DFT results

PBEsol on HSE06 geometries run on cassiterite (SnO2), rhodium dopant on a tin site, charge 0, spin 1/2, about D2h symmetry, nucleus: Sn with 6 O at 2.06 to 2.07 Å, 3.18 Å from the atom with the most spin, mean of 2 alike (remark: the isotropic part lacks core polarization) finished: a_iso(¹¹⁹Sn) = 62.6 MHz, A_dip(¹¹⁹Sn) (A∥ = A_iso + 2A_dip) = -0.50 MHz